Simulation summary

Formula, Case, Theory, Remark, Result
the gas-phase reaction GeH3(NEtMe) → GeH3(NHMe) + C2H4, -, PBE0-D3(BJ), -, magnitude of the transition state's imaginary frequency 1014 cm-1; C-H distance in the transition state (breaking bond) 1.732 Å; N-C distance in the transition state (breaking bond) 1.565 Å; N-H distance in the transition state (forming bond) 1.139 Å
a free-standing (100) film of 8 cation layers cut from tetragonal (P42/nmc) Hf0.5Zr0.5O2, "indexed on a 3.6 × 3.6 × 5.2 Å cell, Hf and Zr in alternate planes, with 2 H2O taken up on each face per 37 Å² cell", r2SCAN+rVV10, not checked against measurements; sensitive to the arrangement of H; the k-mesh can miss a band edge, ionisation energy (mean of both faces) 5.51 eV; electron affinity (mean of both faces) 0.86 eV; calculated band gap (counting any surface states) 4.65 eV
low-density a-InGaZnO₄ model with ρ = 5.53 g·cm⁻³, "O atom (bonded to 2 In and 2 Zn; 3.74 Å from the defect) at interstitial H (charge +1; as a hydroxyl; nearest metals Zn at 2.4 Å, Ga at 2.6 Å, Ga at 2.6 Å, In at 3.1 Å and Zn at 3.2 Å)", r²SCAN, "not checked against measurements; a learned potential made the glass; without the cell's charged background, about 0.2 eV higher per unit of positive charge; with the core hole its sign may differ", initial-state O 1s binding-energy shift (relative to its element's mean in the defect-free film) -0.07 eV; initial-state O 1s binding-energy shift (relative to the same atom without the defect) 0.12 eV
"P42/nmc-phase ZrO₂ whose cation sites are 3.12% Ba and whose O sites are 1.56% vacant, the vacancies compensating the dopant", "zero external stress, random alloy modelled by one Zr₃₁BaO₆₃ SQS", r2SCAN+rVV10, "the cell is held, and may deform if free", mean Born effective charge of Ba 2.83 e; mean Born effective charge of Zr 5.42 e; mean Born effective charge of O -2.71 e
otherwise H-covered 4H-SiC(000-1) with bilayer steps, "reaction PH3(g) → PH2* + H* (dissociative adsorption) at two neighbouring atoms of a step's edge (bare Si and bare Si), 2.62 nm² cell", r2SCAN+rVV10, this method missed its lab check on barriers; a barrierless path may exist; a spin crossing wasn't calculated; a structure isn't fully relaxed; its electronic state is in doubt, transition-state energy (relative to the separated reactants) -0.38 eV
bare Pt(111), "one impact of a neutral 4 eV Xe atom, incident at 45° from the normal, on a line that passes 1.71 Å from Pt at the top and 0.47 Å from Pt at the top, slab at 0 K, depths below the host's highest atom, negative above it", r2SCAN molecular dynamics, "one trajectory, not a mean", kinetic energy of the projectile (at 1.3 fs) 4.06 eV; kinetic energy of the projectile (at 27.2 fs) 4.09 eV; kinetic energy of the projectile (at 53.7 fs) 4.11 eV; kinetic energy of the projectile (at 80.2 fs) 4.04 eV; kinetic energy of the projectile (at 107.2 fs) 3.71 eV; kinetic energy of the projectile (at 136.2 fs) 2.55 eV
"P42/nmc-phase HfO₂ whose cation sites are 6.25% Eu and whose O sites are 1.56% vacant, the vacancies compensating the dopant", "zero external stress, random alloy modelled by one Hf₃₀Eu₂O₆₃ SQS", r²SCAN, "the same calculation in r2SCAN+rVV10 missed its lab check; the tetragonal cell is distorted, and is tetragonal only on average; the cell is held, and may deform if free", mean static permittivity (at fixed strain) 39.4; lowest principal static permittivity (at fixed strain) 22.4; middle principal static permittivity (at fixed strain) 40.5; highest principal static permittivity (at fixed strain) 55.3
Sn interstitial in a-AlN, "+1 charge state, Fermi level at the middle of the gap, averaged over supercells using the most stable site in each", HSE06 on r2SCAN geometries, not checked against measurements; a learned potential made the glass; the glass settled further in some cells, solution energy (against a free Sn atom) -0.68 eV
the gas-phase reaction Co(acac)3 → Co(acac)2 + acac, acac: acetylacetonate, optB88-vdW//PBE0-D3(BJ), not checked against measurements, reaction enthalpy at 298 K 295.5 kJ/mol
Si(CH₃)₂* → SiCH₃* + CH₃* on Al-terminated θ-CuAl₂(001), -, harmonic transition-state theory on RPBE//rev-vdW-DF2, -, "log10 of the forward rate constant in s⁻¹ (200 °C) 2.3; log10 of the forward rate constant in s⁻¹ (300 °C) 4.1; log10 of the forward rate constant in s⁻¹ (400 °C) 5.4; log10 of the backward rate constant in s⁻¹ (300 °C, per site at unit coverages) 2.8"
AlCl₃I adsorbed on Al-terminated γ-TiAl(110), -, RPBE//rev-vdW-DF2, "the same calculation in rev-vdW-DF2 missed its lab check; some starts fell apart, so it may be short-lived", "formation energy (against Al(s), HCl(g), HI(g) and H2(g)) -4.77 eV"
epitaxial Al₀.₂₅Ga₀.₇₅As/GaAs(001) stack with Al₀.₂₅Ga₀.₇₅As strained to the in-plane lattice constant of GaAs, the stack's interface 2, HSE06, the alloy is an ordered stand-in; not checked against measurements, conduction band offset (CBM of Al0.25Ga0.75As less that of GaAs) 0.19 eV
an O vacancy near the interface of Al2O3 on Si(001), "0.2 Å into the amorphous Al2O3 from interface 1, the upper (001) face of Si against Al2O3, total charge +1, reaction: H in the O vacancy → the vacancy + H on a nearby anion", HSE06, "one path at one site in one model; more than one step, with one saddle converged; not checked against measurements", forward barrier 1.91 eV; reverse barrier 1.92 eV
H/Si(100)-(2×1) at one H per dimer atom, "reaction Si-H* + SiMe3(NMe2) → Si-NMe2* + SiHMe3 (SiMe3(NMe2) = (dimethylamino)trimethylsilane), A = 1.18 nm², P = 10 Pa", transition-state theory on optB88-vdW//r2SCAN+rVV10, r2SCAN+rVV10 missed its lab check on sticking probabilities; with estimated vibrations, "log10 of the net rate per site in s⁻¹, ignoring competing reactions (150 °C) -13.5; log10 of the net rate per site in s⁻¹, ignoring competing reactions (250 °C) -11.5; log10 of the net rate per site in s⁻¹, ignoring competing reactions (350 °C) -10.1; log10 of the net rate per site in s⁻¹, ignoring competing reactions (450 °C) -9.1"
the gas-phase dissociative electron attachment e⁻ + FeI → Fe⁻ + I, -, B2GP-PLYP-D3(BJ)//ωB97X-D3(BJ), "not checked against measurements; includes a large, rough spin-orbit shift; a ground state's spin is unsure", thermochemical threshold energy at 0 K 2.05 eV
H at a subsurface interstitial site of W(110), "1.8 H atoms/nm², lowest-energy site 2.15–4.3 Å below the surface", rev-vdW-DF2, -, height of H above the clean surface's top atoms -3.82 Å; distance from H to the nearest W 1.84 Å; Bader charge of H -0.50 e
adsorbate-free Ru(0001), "C atom (bonded to 3 H and Al, and to Ru of the surface; C-Al 2.11 Å, C-surface Ru 2.34 Å) of intact adsorbed AlMe3, adsorption density 0.99 nm⁻²", r2SCAN+rVV10, "at best metastable, as a reacted form is lower", shortest bond length C-H 1.09 Å; longest bond length C-H 1.12 Å; height above the adsorbate-free surface's top heavy atom 2.4 Å
monoclinic (P21/c) ZrO2 with Al on 6.25% of the cation sites and compensating vacancies on 1.56% of the O sites, "clamped to the polar phase's (001) plane at -2% biaxial strain, in its own lowest orientation, one quasi-random Zr30Al2O63 cell", r²SCAN, not checked against measurements, "mean static permittivity (at fixed strain) 19.0; static permittivity normal to the film (at fixed strain, with its long axis along the film's normal and its twofold axis in the film's plane) 16.4; mean optical permittivity 4.76; lowest principal static permittivity (at fixed strain) 15.9; middle principal static permittivity (at fixed strain) 19.8; highest principal static permittivity (at fixed strain) 21.3"
gas-phase silylation Pt(acac)2 + SiH4 → Pt(SiH3)(acac) + Hacac, "Hacac: acetylacetone (enol), acac: acetylacetonate", ωB97M-V//ωB97X-D3(BJ), not checked against measurements; a far lower saddle may exist, "transition-state enthalpy at 298 K (relative to the separated reactants, singlet path, step 2 of 2) 54.0 kJ/mol"
two-atom system of uncharged Co and Bi in free space, "lowest-energy state found, with respect to the isolated atoms", scalar-relativistic MP2, not checked against measurements, interaction energy (0.8 Å apart) 494.5 eV; interaction energy (0.9 Å apart) 306.8 eV
hydroxylated m-HfO₂(1̄11) with terminal and bridging OH coverages of 2.3 and 2.3 nm⁻², "S atom (bonded to 3 O and C) of intact adsorbed MeSO3H, adsorption density 0.76 nm⁻²", r2SCAN on r2SCAN+rVV10 geometries, "at best metastable, as a reacted form is lower", "Bader charge of S (ground state) 3.14 e; Bader charge of S (with the core hole, counting its charge) 2.25 e; adsorbate's gain of Bader electrons with the core hole (which overstates the charge transfer) 0.17"
the gas-phase reaction YMe3 + NH3 → YMe2(NH2) + CH4, -, PBE0-D3(BJ), not checked against measurements; the reactants first form a complex; the barrier from the reactants' complex may be much higher, "activation enthalpy at 298 K (one step, from separated reactants) -71.3 kJ/mol; activation entropy at 298 K and 1 bar (one step, from separated reactants) -143 J/(mol K)"
gallium(III) nitride (GaN), "Mn at the Ga position next to the Ga vacancy, total magnetic moment 1 μB for q = +2 and 2 μB for q = +1", HSE06, the spin is unsure; may be a broken-symmetry spin state; such energies were too low in their lab check, vertical emission energy if radiative (electron capture at charge +2) 2.05 eV; vertical photoionization energy (hole release from charge +2) 1.16 eV
otherwise adsorbate-free Si(001)-(2×1), "reaction Br* + H* → HBr(g) (recombinative desorption) at facing atoms of two dimer rows (Ge-Br and Ge-H), cell cross-section 2.36 nm² parallel to the surface", HSE06-D3(BJ)//r2SCAN+rVV10, "r2SCAN+rVV10 missed its lab check on barriers; a bare dimer is flat rather than buckled in some state; a state with two lone dangling bonds may have a lower, spin-polarized form; no saddle was found", activation barrier 1.94 eV